Simulation summary

transition-state theory on optB88-vdW//r2SCAN+rVV10 gives tetrakis(dimethylamido)hafnium adsorbed on a full inhibitor layer of acetic acid (bound by AcOH + OH* → C2H3O2* + H2O; 3.4 per nm²), less one molecule per cell, on amorphous SiO2 with 4.1 OH per nm² (1.45 nm² cell) (remark: not checked against measurements; one patch of a glass that a learned potential made; the slab has a lower form; with estimated vibrations) a common logarithm of k_des in s⁻¹ for the molecularly adsorbed species leaving intact at 150 °C of 9.6 and a common logarithm of k_des in s⁻¹ for the molecularly adsorbed species leaving intact at 250 °C of 12.0.
transition-state theory on optB88-vdW//r2SCAN+rVV10 gives MoO2Cl2 adsorbed on a full inhibitor layer of chlorotrimethylsilane (bound by SiMe3Cl + H* → SiC3H9* + HCl; 2.7 per nm²) on a-Al2O3 with a surface OH coverage of 7.2 per nm² (lateral cell area: 1.11 nm²) (remark: not checked against measurements; one patch of a glass that a learned potential made; the slab has a lower form; with estimated vibrations) a common logarithm of k_des in s⁻¹ for the molecularly adsorbed species leaving intact at 250 °C of 11.6 and a common logarithm of k_des in s⁻¹ for the molecularly adsorbed species leaving intact at 400 °C of 13.1.
transition-state theory on optB88-vdW//r2SCAN+rVV10 predicts that H2 adsorbed on Si(100)-(2×1), with one H on each dimer atom, carrying the product of Si-H* + MoCl5 → Si-MoCl4* + HCl (1.18 nm² cell) (remark: not checked against measurements) has a common logarithm of k_des in s⁻¹ for the molecularly adsorbed species leaving intact at 150 °C of 12.2, a common logarithm of k_des in s⁻¹ for the molecularly adsorbed species leaving intact at 250 °C of 12.1, a common logarithm of k_des in s⁻¹ for the molecularly adsorbed species leaving intact at 350 °C of 12.1 and a common logarithm of k_des in s⁻¹ for the molecularly adsorbed species leaving intact at 450 °C of 12.0.
transition-state theory on optB88-vdW//r2SCAN+rVV10 gives (dimethylamino)trimethylsilane adsorbed on (0001)-oriented β-Si3N4 surface exposing 6.0 Si-H sites/nm² and 6.0 NH sites/nm² (lateral cell area: 1.50 nm²) (remark: not checked against measurements) a common logarithm of k_des in s⁻¹ for the molecularly adsorbed species leaving intact at 150 °C of 10.3, a common logarithm of k_des in s⁻¹ for the molecularly adsorbed species leaving intact at 250 °C of 11.8 and a common logarithm of k_des in s⁻¹ for the molecularly adsorbed species leaving intact at 350 °C of 12.7.
transition-state theory on rev-vdW-DF2//r2SCAN+rVV10 predicts that tetrakis(dimethylamido)hafnium adsorbed on a full inhibitor layer of benzenethiol (bound by PhSH + OH* → C6H5S* + H2O; 4.2 per nm²), less one molecule per cell, on a-HfO2 with a surface OH coverage of 6.7 per nm² (lateral cell area: 1.19 nm²) (remark: not checked against measurements; one patch of a glass that a learned potential made; with estimated vibrations) has a common logarithm of k_des in s⁻¹ for the molecularly adsorbed species leaving intact at 150 °C of 11.7.
transition-state theory on r2SCAN+rVV10 predicts that HfCl4 adsorbed on a full inhibitor layer of methanethiol (bound by MeSH → CH3S* + ½ H2; 8.1 per nm²) on bare tungsten(110) (lateral cell area: 1.48 nm²) (remark: not checked against measurements; with estimated vibrations) has a common logarithm of k_des in s⁻¹ for the molecularly adsorbed species leaving intact at 150 °C of 12.3.
transition-state theory on optB88-vdW//r2SCAN+rVV10 gives ZrCl4 adsorbed on a full inhibitor layer of butanethiol (bound by BuSH → C4H9S* + ½ H2; 5.6 per nm²) on bare TiN(100) surface (lateral cell area: 1.78 nm²) (remark: not checked against measurements; the reference layer relaxed to a lower form; with estimated vibrations) a common logarithm of k_des in s⁻¹ for the molecularly adsorbed species leaving intact at 150 °C of 12.4.
transition-state theory on optB88-vdW//r2SCAN+rVV10 gives (cyclopentadienyl)tris(dimethylamido)hafnium adsorbed on a full inhibitor layer of 1-octanethiol (bound by OctSH → C8H17S* + ½ H2; 6.1 per nm²) on bare copper(111) (lateral cell area: 1.48 nm²) (remark: not checked against measurements; with estimated vibrations) a common logarithm of k_des in s⁻¹ for the molecularly adsorbed species leaving intact at 150 °C of 11.9.
transition-state theory on rev-vdW-DF2//r2SCAN+rVV10 gives an inhibitor layer of C6H6 (bound by C6H6 → C6H6*) on bare ruthenium(0001) (1.57 nm² surface unit cell, packing density 0.6 molecules/nm²) (remark: r2SCAN+rVV10 missed its lab check on layers' densities and losses) a common logarithm of k_des in s⁻¹ for the molecularly adsorbed species leaving intact at 150 °C of -12.4, a common logarithm of k_des in s⁻¹ for the molecularly adsorbed species leaving intact at 250 °C of -6.8, a common logarithm of k_des in s⁻¹ for the molecularly adsorbed species leaving intact at 350 °C of -3.0 and a common logarithm of k_des in s⁻¹ for the molecularly adsorbed species leaving intact at 450 °C of -0.3.
transition-state theory on HSE06-D3(BJ)//r2SCAN+rVV10 gives MoO2Cl2 adsorbed on a full inhibitor layer of butylphosphonic acid (bound by BuPO3H2 + OH* → PC4H10O3* + H2O; 3.4 per nm²) on a-MoO3 with 4.1 OH/nm² (Mo native oxide model) (lateral cell area: 1.46 nm²) (remark: not checked against measurements; one patch of a glass that a learned potential made; with estimated vibrations) a common logarithm of k_des in s⁻¹ for the molecularly adsorbed species leaving intact at 250 °C of 11.5 and a common logarithm of k_des in s⁻¹ for the molecularly adsorbed species leaving intact at 400 °C of 13.0.
transition-state theory on r2SCAN+rVV10 predicts that tricarbonyl(trimethylenemethane)ruthenium adsorbed on a full inhibitor layer of pyridine (bound by pyridine → C5H4N* + ½ H2; 4.6 per nm²) on bare molybdenum(110) (lateral cell area: 1.54 nm²) (remark: not checked against measurements; with estimated vibrations) has a common logarithm of k_des in s⁻¹ for the molecularly adsorbed species leaving intact at 150 °C of 12.9.
transition-state theory on rev-vdW-DF2//r2SCAN+rVV10 gives Si2H6 adsorbed on Si0.5Ge0.5(100)-(2×1), with one H on each dimer atom (1.22 nm² cell) (remark: not checked against measurements; one random arrangement of the alloy) a common logarithm of k_des in s⁻¹ for the molecularly adsorbed species leaving intact at 150 °C of 12.7.